Calculated properties

reactant complex of the gas-phase abstraction Ir(acac)(CO)2 + CH3 → Ir(CH3C(O)CHC(CH2)O)(CO)2 + CH4, doublet; acac: acetylacetonate by ωB97X-D3(BJ) → entropy at 298 K and 1 bar relative to the separated reactants -78.6 J/(mol K), total Hirshfeld charge on the first reactant's atoms 0.01 e, net spin population on the first reactant's atoms 0.03
product complex for the gas-phase ligand-exchange reaction Ta(CH₃)₃Cl₂ + AlH₃ → TaH(CH₃)₃Cl + AlH₂Cl, singlet state by ωB97X-D3(BJ) → entropy at 298 K and 1 bar relative to the separated reactants -156.4 J/(mol K), Ta-Al distance (additional bond between the two reactants) 2.79 Å, Ta-Al Mayer bond order (additional bond between the two reactants) 0.44, Ta-H distance (additional bond between the two reactants) 1.93 Å, Ta-H Mayer bond order (additional bond between the two reactants) 0.46, total Hirshfeld charge on the first reactant's atoms -0.08 e
product complex of the gas-phase ligand exchange Ir(hfac)(CO)2 + AlH3 → IrH(CO)2 + AlH2(hfac), singlet; hfac: hexafluoroacetylacetonate by ωB97X-D3(BJ) → entropy at 298 K and 1 bar relative to the separated reactants -143.7 J/(mol K), Ir-Al distance (additional bond between the two reactants) 2.37 Å, Ir-Al Mayer bond order (additional bond between the two reactants) 0.92, Ir-H distance (additional bond between the two reactants) 1.66 Å, Ir-H Mayer bond order (additional bond between the two reactants) 0.65, total Hirshfeld charge on the first reactant's atoms -0.11 e
product complex for the gas-phase ligand-exchange reaction TiF₄ + Al(C₂H₅)₃ → Ti(C₂H₅)F₃ + Al(C₂H₅)₂F, singlet state by ωB97X-D3(BJ) → entropy at 298 K and 1 bar relative to the separated reactants -170.9 J/(mol K), F-Al distance (additional bond between the two reactants) 1.83 Å, F-Al Mayer bond order (additional bond between the two reactants) 0.56, total Hirshfeld charge on the first reactant's atoms -0.20 e
reactant complex of the gas-phase oxidative addition Mo(CH2CHCH2)Cp(CO) + H2O → MoH(CH2CHCH2)Cp(OH)(CO), singlet state by ωB97X-D3(BJ) → entropy at 298 K and 1 bar relative to the separated reactants -146.5 J/(mol K), total Hirshfeld charge on the first reactant's atoms -0.19 e
the reactant complex of the gas-phase reaction Ru(tmm)(CO)2 + Si(OOH)(OSiH3)3 → RuH(OOSi(OSiH3)3)(tmm)(CO)2, singlet; second reactant: a molecular model of a hydroperoxide; surface modeled: silica; tmm: trimethylenemethane by ωB97X-D3(BJ) → entropy at 298 K and 1 bar relative to the separated reactants -222.9 J/(mol K), Ru-Si distance (additional bond between the two reactants) 2.42 Å, Ru-Si Mayer bond order (additional bond between the two reactants) 0.66, Ru-H distance (additional bond between the two reactants) 1.64 Å, Ru-H Mayer bond order (additional bond between the two reactants) 0.51, C-Si distance (additional bond between the two reactants) 2.84 Å
reactant complex (RC) for the insertion reaction WOF₄ + SiCl₂ → WO(SiCl₂F)F₃ in the gas phase, singlet state by ωB97X-D3(BJ) → entropy at 298 K and 1 bar relative to the separated reactants -159.2 J/(mol K), W-Cl distance (additional bond between the two reactants) 2.66 Å, W-Cl Mayer bond order (additional bond between the two reactants) 0.39, total Hirshfeld charge on the first reactant's atoms 0.02 e
the reactant complex of the gas-phase protolysis MoCl5 + (CH3)3CNH2 → Mo((CH3)3CNH)Cl4 + HCl, doublet by ωB97X-D3(BJ) → entropy at 298 K and 1 bar relative to the separated reactants -193.4 J/(mol K), total Hirshfeld charge on the first reactant's atoms -0.20 e, net spin population on the first reactant's atoms 0.99
product complex for the gas-phase ligand-exchange reaction NbF₅ + TiCl₄ → NbClF₄ + TiCl₃F, singlet state by ωB97X-D3(BJ) → entropy at 298 K and 1 bar relative to the separated reactants -158.2 J/(mol K), F-Ti distance (additional bond between the two reactants) 2.09 Å, F-Ti Mayer bond order (additional bond between the two reactants) 0.32, total Hirshfeld charge on the first reactant's atoms -0.05 e
the reactant complex of the gas-phase ligand exchange Ta(CH3)3Cl2 + Si2H6 → TaH(CH3)3Cl + SiH3SiH2Cl, singlet by ωB97X-D3(BJ) → entropy at 298 K and 1 bar relative to the separated reactants -130.5 J/(mol K), total Hirshfeld charge on the first reactant's atoms 0.03 e
reactant complex of the gas-phase ligand exchange WOCl4 + SiH3N(CH3)2 → WO(N(CH3)2)Cl3 + SiH3Cl, singlet state by ωB97X-D3(BJ) → entropy at 298 K and 1 bar relative to the separated reactants -196.3 J/(mol K), total Hirshfeld charge on the first reactant's atoms -0.06 e
ligand-exchange intermediate for Pt(CH₂CHCH₂)₂(g) + SiH₂Cl₂(g) → Pt(CH₂CHCH₂)Cl(g) + SiH₂ClCH₂CHCH₂(g), singlet, of the bonds the reaction breaks or makes it has only Pt-C (old) and Pt-Cl (new) by ωB97X-D3(BJ) → entropy at 298 K and 1 bar relative to the separated reactants -159.5 J/(mol K), Pt-Si distance (additional bond between the two reactants) 2.30 Å, Pt-Si Mayer bond order (additional bond between the two reactants) 0.84, total Hirshfeld charge on the first reactant's atoms 0.43 e